First-principles data

bare C54-TiSi2(001), Mo atom (bonded to 6 C) of intact adsorbed Mo(CO)6, coverage 0.64 per nm² by r²SCAN ΔSCF on r²SCAN+rVV10 geometries (remark: its lab check passed, but had no case like this; the thin slab distorts; the surface is metastable, as it has a lower form; its calibration, in a metal, may not carry over; at best metastable, as a reacted form is lower; less sure for a transition metal in a compound) => Mo 3d5/2 binding energy (referenced to the Fermi level, calibrated to one measured line) 227.98 eV
ordered Hf0.5Zr0.5O2 [Pc, monoclinic], V(O)-V(O) complex, O sites coordinated by 2 Hf + 2 Zr (mean bond 2.19 Å) and by 2 Hf + 2 Zr (mean bond 2.19 Å), magnetic moment 1 μB for q = -1 and 0 μB for q = -2, q = -2 in its metastable geometry by DD-r²SCAN (remark: one charge is never the lowest (negative U); such values missed their lab check) => structural relaxation energy of the q = -1 state from the atomic positions of the q = -2 state 0.66 eV, dimensionless Huang–Rhys coupling constant S for the defect relaxing in charge state -1 from its charge -2 geometry 17, effective harmonic phonon energy of the q = -1 potential energy curve in the -1/-2 configuration coordinate diagram 28 meV, structural relaxation energy of the q = -2 state from the atomic positions of the q = -1 state 0.64 eV, dimensionless Huang–Rhys coupling constant S for the defect relaxing in charge state -2 from its charge -1 geometry 16, effective harmonic phonon energy of the q = -2 potential energy curve in the -1/-2 configuration coordinate diagram 28 meV
transition state of the gas-phase ligand exchange Ni(acac)2 + SiH3N(CH3)2 → Ni(N(CH3)2)(acac) + SiH3OC(CH3)(CHC(CH3)(O)), triplet path, step 1 of 2; acac: acetylacetonate by ωB97X-D3(BJ) => d(Ni–O) for the bond broken by the reaction 2.01 Å, bond order (Mayer) of the Ni–O bond broken on going from reactants to products 0.44, d(Si–N) for the bond broken by the reaction 1.99 Å, bond order (Mayer) of the Si–N bond broken on going from reactants to products 0.65, Ni-N bond distance (bond that forms during the reaction) 1.99 Å, Mayer bond order of the new Ni–N bond made by the reaction 0.55
MoP [P-6m2, hexagonal], freestanding 1.13-nm-thick (11-20)-oriented thin film, 7 atomic planes, ordered array of 5.6 O adatoms per nm² on the upper surface, at 300 K, current flow in the [1-100] direction by RPBE on rescaled r²SCAN geometries (remark: not checked against measurements; functionals differ widely on its moments) => ballistic conductance per unit width 3.46 G₀/nm, specific ballistic conductance Gb/A 0.235 ×10¹⁵ S/m², ballistic conductance per unit area relative to bulk 0.394, electrical conductivity normalized to the bulk value for the same constant relaxation time 0.151
hydroxyl-terminated alpha-Al2O3(0001) with 5.1 terminal and 5.1 bridging OH groups per square nanometer, N atom (in C4H13N2Si; bonded to 2 C and Si) of the adsorbed product of the step O-H* + SiH(NMe2)3 → O-SiH(NMe2)2* + HNMe2, adsorption density 0.73 nm⁻² by r²SCAN+rVV10 (remark: the product may have lower forms) => internuclear distance of the nitrogen-carbon bond 1.45 Å, internuclear distance of the nitrogen-silicon bond 1.70 Å, height z (z = 0 at the top heavy atom of the adsorbate-free surface) 2.6 Å
monoclinic HfO2 [P21/c, monoclinic], Sc(Hf)-Nb(Hf) complex, +1 charge state, S = 1/2, symmetry close to C1 by DD-PBE0 on HSE06 geometries => net spin magnetization summed over all Hf sites -0.03 electrons, net spin magnetization summed over all Nb sites 0.00 electrons, net spin magnetization summed over all O sites 1.04 electrons, net spin magnetization summed over all Sc sites -0.01 electrons
SiH3Cl* dissociation into SiH3* and Cl* on the Si-terminated (112) surface of tetragonal WSi2 with 18.5 preadsorbed W atoms per nm², surface cell area 1.24 nm² by r²SCAN+rVV10//rev-vdW-DF2 (remark: the same calculation in rev-vdW-DF2 missed its lab check on clean surfaces' barriers; the layer is metastable; no saddle, as the path falls straight to the products; a reactant or product has no intact minimum) => highest energy on the proposed pathway, relative to the vapour-phase reactant -3.72 eV
gas-phase reaction Sn(CH3)Cl3 + HCl → SnCl4 + CH4 by PW6B95-D3(BJ)//ωB97X-D3(BJ) => reaction enthalpy ΔHr (298 K) -72.9 kJ mol⁻¹
reactant complex of the gas-phase ligand exchange Ru(CH3)Cp(CO)2 + AlCl3 → RuCpCl(CO)2 + Al(CH3)Cl2, total electron spin 0 by ωB97X-D3(BJ) => entropy with respect to the infinitely separated reactants (298 K, 1 bar) -167.1 J/(mol K), internuclear distance R(O–Al) of the additional bond between the two reactant fragments 1.97 Å, MBO of the extra O–Al bond between the two reactants 0.48, Hirshfeld charge of the first reactant fragment 0.28 e
rutile TiO2 [P42/mnm], Tc on Ti's site, charge -1, spin 1, about D2h symmetry, nucleus: Ti with 6 O at 1.86 to 2.05 Å, 2.84 Å from the atom with the most spin, mean of 2 alike by DD-PBE0 on HSE06 geometries (remark: hardly checked against measurements for such a metal; the orbital term is left out, and may be large) => axial component of the ⁴⁷Ti hyperfine tensor, (A∥ − a_iso)/2 0.37 MHz
amorphous Ga2O3, O atom (bonded to 3 Ga; 2.70 Å from the defect) (the lower in coupling of 2 such) at interstitial H (charge -1; as H on metal; nearest metals Ga at 1.6 Å, Ga at 2.0 Å, Ga at 2.7 Å, Ga at 2.9 Å and Ga at 2.9 Å) by DFT (r2SCAN) (remark: such values missed their lab check; a learned potential made the glass; usually not the lowest form at this charge) => ¹⁷O quadrupolar coupling constant C_Q 5.22 MHz, asymmetry parameter η of the electric field gradient tensor 0.74
Al3Sc [Pm-3m], Os migration by the vacancy mechanism, on Al's site, paired with a vacancy of Al by DFT (r2SCAN) => Bader charge of Os in the lowest-energy configuration -3.75 e, m_Os, lowest-energy state 0 μB, ΔV_rel (ground state) -4.6 Å^3, d_min(Os-Al) in the lowest-energy configuration 2.73 Å, d_min(Os-Sc) in the lowest-energy configuration 2.85 Å
hydroxylated α-cristobalite SiO2(101) (4.9 OH/nm², single silanols), etch step (*CH2)SiF3 + HF(g) → *CH3 + SiF4(g) (HF breaking the last Si-C back bond), 1.63 nm² surface cell by r²SCAN+rVV10 => ZPE correction to the activation energy from the adsorbed state -0.10 eV, zero-point energy correction to the TS energy with respect to the isolated reactants -0.03 eV, zero-point energy term in the adsorption energy of the pre-reaction complex 0.08 eV, vibrational zero-point energy of the separated products relative to that of the separated reactants 0.07 eV
near-interface O_i at the Al0.25Ga0.75N(0001)/Al2O3 interface, 0.9 Å into the amorphous Al2O3 from interface 1, the Ga face, (0001), of Al0.25Ga0.75N against Al2O3, bonded to 3 Al at charge +1, bonded to 3 Al at charge -2, Fermi level at the VBM of Al0.25Ga0.75N, against O2 molecules by DFT (r2SCAN) (remark: one site in one model; the defect moves or rebonds away from this site; its depth differs with its charge; not checked against measurements) => formation energy of the +1 charge state 0.71 eV
amorphous multicomponent oxide with In, Ga and Zn cations in a mole ratio of 1:4:1, Ga atom (bonded to 5 O; 2.85 Å from the defect) at interstitial H (charge -1; as H on metal; nearest metals Ga at 1.6 Å, Zn at 1.8 Å, Ga at 2.8 Å, Ga at 2.9 Å and In at 3.1 Å) by LAK on r²SCAN geometries (remark: such values missed their lab check; a learned potential made the glass; usually not the lowest form at this charge; includes a lasting rearrangement of the glass) => quadrupole interaction constant C_Q of the ⁷¹Ga nucleus 24.4 MHz
pristine (100) facet of TiN, one impact of a neutral 50 eV Ar atom, perpendicular incidence, impact site 0.1 Å from the centre of the largest hollow among the top atoms, path missing one top N by 1.40 Å and another top N by 1.58 Å, slab temperature 0 K by r²SCAN molecular dynamics (remark: not checked against measurements; one trajectory, not a mean) => final kinetic energy of the scattered Ar atom 8.00 eV, ratio of outgoing to incoming kinetic energy for scattered argon 16.0 %, exit angle of the scattered Ar from the surface normal 6 degrees, scattering angle of reflected Ar relative to the incident direction 174 degrees
H at an interstitial site in amorphous In-Zn oxide (In:Zn = 2:1 at. ratio), 168-atom model no. 7, EF = E_CBM, chemical potential from ½H2 by DD-PBE0 (remark: a learned potential made the glass; the activation energy is too high, to judge by measurements) => sum of the lowest formation energy and the long-range migration barrier, charge +1 0.15 eV
dissociation of adsorbed Mo(CH2CHCHCH2)3 into adsorbed Mo(CH2CHCHCH2)2(CH2CHCCH2) and H on CO-precovered Mo(110) (9.1 CO per nm²), surface cell area 1.75 nm² by harmonic transition-state theory on rev-vdW-DF2 (remark: this method missed its lab check on clean surfaces' barriers; the program warned about an electronic state; includes a transfer of charge that depends on the cell, and is probably overstated; may be too fast, as any rise to the separated fragments isn't counted) => log10 of the rate constant of the forward reaction in s⁻¹ at 200 °C 2.6, log10 of the rate constant of the forward reaction in s⁻¹ at 300 °C 4.1, log10 of the rate constant of the forward reaction in s⁻¹ at 400 °C 5.2
post-reaction complex of the abstraction Ga(C2H5)3 + O → Ga(CH3CH)(C2H5)2 + OH in the gas phase, triplet state by PW6B95-D3(BJ)//ωB97X-D3(BJ) (remark: not checked against measurements) => relative enthalpy at 298 K (vs. separated reactants) -221.0 kJ mol⁻¹
HfO2 (polar orthorhombic, No. 29) doped with Ca and W on 3.12% and 3.12% of the cation sites respectively, zero stress, single Hf30CaWO64 SQS, homogeneous polarization switching via Pbcm, O ions crossing the cation planes by DFT-PBEsol (remark: the same calculation in r2SCAN+rVV10 missed its lab check; real films switch at far lower fields) => intrinsic coercive field from the maximum slope of the switching path, forward 19.7 MV/cm, backward-switching intrinsic Ec, from the steepest gradient of the energy–polarization path 21.5 MV/cm
a-La2Si2O7, reaction La-O + HCl → La-Cl + H-O of one molecule with one La-O bond, at one 2.41 Å bond picked for a low transition state, with the attacked La bonded to 7 O, and the leaving O to 1 Si and 2 La at angles of 97° and 121° to the bond, before the molecule comes by r²SCAN+rVV10 (remark: a learned potential made the glass) => Bader charge on the attacked La atom 2.23 e, net atomic charge of the leaving O from Bader analysis -1.55 e
CH2N* → CH2* + N*, Al/Cu-terminated η2-CuAl(001), axes b < c < a by r²SCAN+rVV10//rev-vdW-DF2 (remark: not checked against measurements) => reaction energy for separately adsorbed reactants and products 0.00 eV
cassiterite (SnO2), point defect C(O), defect charge -1, spin moment 1 μB, scattering by free carriers excluded, direction-averaged by r²SCAN + T-matrix and Boltzmann transport (remark: this method missed its lab check on dopants that give free carriers; the defect's scattering is probably a little low; leaves out scattering by the defect's spin or reorientation) => critical defect density nc for a 10% loss of lattice thermal conductivity (LTC) at room temperature 1e+20 per cm³
amorphous indium gallium oxide with an atomic In:Ga ratio of 1:5, O atom (bonded to 4 Ga; 2.47 Å from the defect) at interstitial H (charge -1; as H on metal; nearest metals Ga at 1.7 Å, Ga at 1.8 Å, Ga at 2.7 Å, Ga at 3.2 Å and Ga at 3.2 Å) by DFT (r2SCAN) (remark: such values missed their lab check; a learned potential made the glass; usually not the lowest form at this charge) => ¹⁷O quadrupolar coupling constant C_Q 2.15 MHz, asymmetry parameter η of the electric field gradient tensor 0.85
adsorbed N2 on the rhodium (111) surface already bearing 1.9 methylcyclopentadienyl groups per square nanometer, surface cell area 1.57 nm² by rev-vdW-DF2 (remark: this method missed its lab check on clean surfaces) => E_ads (negative if bound) -0.65 eV
polar orthorhombic (Pca21) ZrO2 with Ba on 6.25% of the cation sites and compensating vacancies on 3.12% of the O sites, (001) thin film, in-plane biaxial strain -2%, one Zr30Ba2O62 quasirandom supercell, homogeneous ferroelectric switching along the Pbcm path in which O²⁻ penetrates the cation planes by r²SCAN+rVV10 => V‡ per cation site 33.56 Å^3, calculated band gap (at the transition state) 3.83 eV
Mo3Al [Pm-3n, cubic], point defect C(i), minimum-energy position, 4 Mo and 2 Al around C, diamond as the C reservoir by DFT (r2SCAN) (remark: not checked against measurements) => solution energy without ZPE correction 2.57 eV
amorphous indium gallium oxide with an atomic In:Ga ratio of 3:1, O atom (bonded to 4 In; 3.56 Å from the defect) at an O vacancy holding one H (charge +1; as H on metal; the missing O was bonded to 3 In and 1 Ga; nearest metals In at 2.0 Å, In at 2.4 Å, Ga at 2.5 Å, In at 2.6 Å and In at 2.8 Å) by DFT (r2SCAN) (remark: such values missed their lab check; a learned potential made the glass; includes a lasting rearrangement of the glass; the sign means little, as η is near 1) => ¹⁷O quadrupolar coupling constant C_Q 1.95 MHz, asymmetry parameter η of the electric field gradient tensor 0.96
AlCl3 adsorbed on Ir(111) with a precoverage of 4.8 AlCl nm⁻², surface cell area 1.03 nm² by rev-vdW-DF2 (remark: this method missed its lab check on clean surfaces; an adsorbed state may be short-lived) => E_ads (negative if bound) -2.10 eV, E_ads − E_ads(clean surface), positive if weaker -0.04 eV
Al2O3 on InGaZnO4 (both amorphous), Ga atom (bonded to 3 O at 1.79 to 1.83 Å and 1 F at 1.91 Å; bonded to the added F; 0.4 Å into the amorphous InGaZnO4 from the interface) at an O vacancy with added F (charge +1; 0.9 Å into the amorphous Al2O3 from the interface) in a stack by hybrid DFT (HSE06) (remark: one small model of the interface; includes a wider rearrangement of the stack; atoms move off their sites) => ground-state IAO charge of Ga 1.17 e
amorphous indium gallium oxide with an atomic In:Ga ratio of 1:1, O atom (bonded to 2 In and 1 Ga at 1.77 to 2.15 Å), pristine, quenched model 5 by LAK on r²SCAN geometries (remark: such values missed their lab check; a learned potential made the glass) => ¹⁷O quadrupolar coupling constant C_Q 5.16 MHz
first transition state in the aqueous cleavage of the Si-Ge bond of SiH-Ge at a corner of a ten-atom cage cut from silicon and capped with H, as on a (111) face, with Si elsewhere (a cluster model of SiGe) by water, 3 further explicit waters, in pure water, associative path; at this point: Si-O forms and 2 H transfers by ωB97M-V/SMD//B3LYP-D4 => Wiberg bond index of the Si–Ge bond to the leaving group 0.40, charge of the central Si in Knizia's intrinsic atomic orbital scheme 0.53 e, IAO atomic charge on the departing Ge atom -0.26 e, Wiberg bond index of the forming Si–O bond 0.50